DFT results

r2SCAN+rVV10 on rev-vdW-DF2 geometries predicts that an ordered monolayer of the carboxylic acid C19H38O2 (R-COOH → RCOO* + H*, R = octadecyl, H* on a surface anion) on pristine (001) facet of monoclinic-phase ZrO₂ (Γ = 3.73 molecules nm⁻², 1/cell) (remark: not checked against measurements; the surface may rebuild to a lower form; includes a rearrangement of the surface) has a reaction energy per molecule relative to the uncoated surface and gas-phase molecules (negative = favorable) of -3.98 eV.
r2SCAN+rVV10 on rev-vdW-DF2 geometries gives an ordered monolayer of the phosphonic acid C12H11O3P (R-PO(OH)2 → RPO3H* + ½ H2, R = biphenyl-4-yl) on bare Au(111) (3.43 molecules per nm², 1 per cell) (remark: not checked against measurements; without the herringbone reconstruction) a reaction energy per molecule relative to the uncoated surface and gas-phase molecules (negative = favorable) of -1.10 eV and a work function Φ of the uncoated substrate of 5.26 eV.